Calculated properties

TiAg2Al, (110)-oriented slab, thickness: approx. 8 Å
functional: WC
remark: doubtful
DOS within ~0.2 eV of EF: 0.740 states/eV per atom
electron spin polarization in an energy window around EF: 21.65 %

hexagonal Zr4InC2S(11-20) surface (P-6m2), thickness t = 5.0 Å
functional: r2SCAN
DOS within ~0.2 eV of EF: 0.643 states/eV per atom

monoclinic Ba8Pt3Pd2(110) surface (C2/m), thickness t = 22.9 Å
functional: HSE06
DOS within ~0.2 eV of EF: 0.418 states/eV per atom

trigonal Nb2Ru (P-3m1)
functional: WC
DOS within ~0.2 eV of EF: 0.498 states/eV per atom

Ta2WCu, (110)-oriented slab, approximately 9 Å thick, with Ag on the outermost Cu sites
functional: PBEsol
DOS within ~0.2 eV of EF: 0.859 states/eV per atom

Mg4ZnIn5 (P4/mmm)
functional: BEEF-vdW
remark: doubtful
DOS within ~0.2 eV of EF: 0.374 states/eV per atom

Au5Cu, (010)-oriented slab, t_film ≈ 8 Å, surface ∥ parent {11-20}_hex, Ag replacing the outermost Au
functional: PBEsol
remark: doubtful
DOS within ~0.2 eV of EF: 0.388 states/eV per atom

tetragonal CaGa4 (I4/mmm)
functional: r2SCAN
DOS within ~0.2 eV of EF: 0.173 states/eV per atom

MoRhPt (I4mm), (110) surface, 7.7 Å film
functional: HSE06
DOS within ~0.2 eV of EF: 0.691 states/eV per atom

tetragonal In2GeSTe2(110) surface (I4mm), thickness t = 11.8 Å
functional: r2SCAN
remark: doubtful
DOS within ~0.2 eV of EF: 0.282 states/eV per atom

orthorhombic Co2PtNi4(010) surface (Imm2), thickness t = 8.7 Å
functional: r2SCAN-L
DOS within ~0.2 eV of EF: 1.181 states/eV per atom
electron spin polarization in an energy window around EF: -71.14 %
largest local spin magnetic moment μ_spin: 1.988 μB

Y5Bi4Se (I4/m), (110) surface, 6.9 Å film
functional: PBEsol
DOS within ~0.2 eV of EF: 0.428 states/eV per atom